{"compound": "C4H2Cl2O3", "space_group": "P-1", "method": "r2SCAN+rVV10", "nearest-neighbour H–O distance [Å]": 0.98, "nearest-neighbour C–H distance [Å]": 1.09, "nearest-neighbour C–O distance [Å]": 1.21, "shortest C–C distance [Å]": 1.34, "nearest-neighbour C–Cl distance [Å]": 1.68}
{"compound": "La2Pd4Pt2Ge", "space_group": "I4/mmm", "method": "r²SCAN", "N(EF) including spin-orbit coupling [per eV per atom]": 0.36}
{"compound": "InSb3S6", "space_group": "Cmc21", "method": "r2SCAN+rVV10", "mean atoms-in-molecules (AIM) charge on In [e]": 1.34, "mean atoms-in-molecules (AIM) charge on Sb [e]": 1.31, "mean atoms-in-molecules (AIM) charge on S [e]": -0.88}
{"compound": "NbTcO4", "space_group": "I41md", "method": "r2SCAN shifted to the HSE06 gap", "long-wavelength refractive index": 2.97, "high-frequency dielectric constant": 8.82, "n at 589 nm": 3.84, "optical anisotropy Δn in the long-wavelength limit": 0.190, "birefringence at 589 nm": 0.358, "direct-transition absorption onset at α = 1 × 10⁴ cm⁻¹ [eV]": 2.06}
{"compound": "AuAg3SeS", "space_group": "I213", "method": "HSE", "calculated VBM–CBM gap [eV]": 1.01}
{"compound": "In2Zn4O7", "space_group": "P63/mmc", "method": "r²SCAN", "stiffness coefficient c11 [GPa]": 232, "stiffness coefficient c12 [GPa]": 152, "stiffness coefficient c13 [GPa]": 94.7, "stiffness coefficient c33 [GPa]": 223, "stiffness coefficient c44 [GPa]": 45.7}
{"compound": "PbFr2Cl4", "space_group": "I4/mmm", "method": "r2SCAN+rVV10 shifted to the HSE06 gap", "n(E ⊥ c) at 589 nm": 1.89, "refractive index nc at 589 nm": 1.83}
{"compound": "Ni12YB6", "space_group": "R-3m", "method": "r²SCAN", "450 nm reflectance [%]": 47, "550 nm reflectance [%]": 54, "633 nm reflectance [%]": 58, "650 nm reflectance [%]": 59}
{"compound": "AgLi5S3", "space_group": "C2/c", "method": "r²SCAN", "mean atoms-in-molecules (AIM) charge on Li [e]": 0.88, "mean atoms-in-molecules (AIM) charge on Ag [e]": 0.24, "mean atoms-in-molecules (AIM) charge on S [e]": -1.55}
{"compound": "FrP3O8", "space_group": "P-3", "method": "r²SCAN", "stiffness coefficient c11 [GPa]": 151, "stiffness coefficient c12 [GPa]": 13.0, "stiffness coefficient c13 [GPa]": 25.9, "stiffness coefficient c33 [GPa]": 64.7, "stiffness coefficient c44 [GPa]": 29.6, "stiffness coefficient c14 [GPa]": -6.6}
{"compound": "RhFe3Hf4", "space_group": "Pmmm", "method": "r²SCAN", "total magnetic moment per atom [Bohr magnetons per atom]": 0.00}
{"compound": "ZnCuAgF6", "space_group": "P-31c", "method": "r²SCAN", "shear modulus μ [GPa]": 18.5, "elastic modulus [GPa]": 50.9, "Poisson's ratio": 0.37, "density [g/cm^3]": 5.02, "B [GPa]": 61.3, "universal anisotropy index A^U": 0.69}
{"compound": "C10H22Cl2N2O4", "space_group": "P-1", "method": "r2SCAN with spin–orbit coupling", "r2SCAN gap with SOC [eV]": 5.39}
{"compound": "Lu2EuTe4", "space_group": "P2/m", "method": "r2SCAN+rVV10", "abs(m_spin) on Eu (SOC) [μB]": 6.83, "total spin mag. moment incl. SO coupling [μB per formula unit]": 6.96}
{"compound": "Na2MnP2O7", "space_group": "P-1", "method": "r2SCAN+U", "average spin moment ms per Mn site including the moments it induces [μB]": 5}
{"compound": "ZnF3", "space_group": "R-3c", "method": "r²SCAN", "Drude plasma energy ħΩ_p [eV]": 1.61, "root-mean-square Fermi velocity [×10⁵ m/s]": 2.16, "bulk resistivity × electron mean free path [×10⁻¹⁶ Ω m²]": 43.7, "minimum unscreened plasma frequency [eV]": 1.54, "maximum plasma energy ħω_p [eV]": 1.74, "product of resistivity and electron mean free path along the most favourable axis [×10⁻¹⁶ Ω m²]": 38.1}